Computed values

Q: What does hybrid DFT (HSE06) give for Ge₄SeTe₃ (Cmmm) (remark: doubtful)?
A: The direction-averaged hole mass m_h (harmonic mean) is 0.025 m₀.

Task: estimate the r²SCAN+rVV10 result for VPb₂Br₆ (C2/m).
Answer: density 5.944 g/cc, average nearest-neighbour interatomic distance 2.763 Å, a 15.29 Å, b 4.037 Å, c 8.552 Å and cell angle beta (conventional cell) 90.99 degrees

Task: estimate the hybrid DFT (HSE06) result for L12 Fe₃Ge (-3% uniaxial strain along [111], other dimensions held).
Answer: wavenumber of the lowest-lying optical phonon at the Brillouin zone centre (negative if imaginary) 200.7 1/cm

Task: estimate the DFT (r2SCAN) result for SrTlO6I (P312).
Answer: E_form -1.2 eV per atom

Q: What does PBEsol+D3 give for AlPSSe₃ (P1)?
A: The E_form is -0.4 eV per atom.

Q: What does PET-MAD-S 1.6 (machine-learned potential) give for Sr₄SnS₅ (R-3m)?
A: The compression modulus is 52 GPa.

Q: What does DFT (r2SCAN) give for SrCu₂O₃ (Pmmn) (remark: without LO-TO splitting)?
A: The highest-frequency Γ mode without LO–TO splitting is 617 1/cm.

Task: estimate the r²SCAN+D3(BJ) result for V₃MoS₅Se₃ (P3m1) (on the lattice of W3MoS5Se3).
Answer: wavenumber of the lowest-lying optical phonon at the Brillouin zone centre (negative if imaginary) 17.08 1/cm

Q: What does DFT-PBEsol give for K₃O₄F (I4/mmm)?
A: The E_form is -1.3 eV per atom.

Task: estimate the MACE-MPA-0+D3(BJ) (machine-learned potential) result for CdAl₂S₄ (R-3m) (on the lattice of MgAl2S4).
Answer: wavenumber of the lowest-lying optical phonon at the Brillouin zone centre (negative if imaginary) 48.12 1/cm

Task: estimate the DFT-PBEsol result for chalcopyrite AgAlS2 (I-42d).
Answer: wavenumber of the lowest-lying optical phonon at the Brillouin zone centre (negative if imaginary) 34.81 1/cm

Q: What does hybrid DFT (HSE06) give for Sr₂CrNbO₆ (C2/m) (+3% uniaxial strain along [010]) (remark: not the ground state)?
A: The wavenumber of the lowest-lying optical phonon at the Brillouin zone centre (negative if imaginary) is -48.85 1/cm.

Q: What does r²SCAN+D3(BJ) give for HfPtSSe3 (P3m1) (+1.5% biaxial strain in the (0001) plane) (remark: without LO-TO splitting)?
A: The highest-frequency Γ mode without LO–TO splitting is 298 1/cm.

Task: estimate the DFT-PBEsol result for Sn₄Pb₂SiC (I-4).
Answer: atomic volume 28 Å³/atom

Q: What does hybrid DFT (HSE06) give for Mg₃GaN (Pm-3m)?
A: The E_form is -0.4 eV per atom.

Q: What does SCAN give for Mo₄WRu₃ (I4/mmm) (on the lattice of Ta4WRu3)?
A: The DOS within ~0.2 eV of E_F is 1.237 states/eV per atom.

Q: What does DFT (r2SCAN) give for SrPbSn₂O₆ (Imm2)?
A: The direction-averaged hole mass m_h (harmonic mean) is 1.771 m₀.

Q: What does DFT (LDA) give for Ca₂HfZrP₄ (P2/m) (remark: doubtful: it includes the strain energy of another functional's geometry)?
A: The E_form is -1.3 eV per atom.

Task: estimate the r²SCAN+rVV10 result for Au₈Al (I4/mmm).
Answer: atomic volume 17 Å³/atom

Q: What does MS2 give for LaPt₂Al₂ (P4/mmm)?
A: The atomic volume is 20 Å³/atom.

Task: estimate the r²SCAN+SOC result for BaAu₂GeTe₄ (I222).
Answer: E_form -0.6 eV per atom

Q: What does DFT-PBEsol give for PbGa₂Te₄ (Cccm)?
A: The wavenumber of the lowest-lying optical phonon at the Brillouin zone centre (negative if imaginary) is 11.34 1/cm.

Q: What does DFT-PBEsol give for NaBaSF (P4/nmm)?
A: The ε_s is 12.

Task: estimate the DFT (r2SCAN) result for NbMo₂C₂N (Amm2).
Answer: compression modulus 348 GPa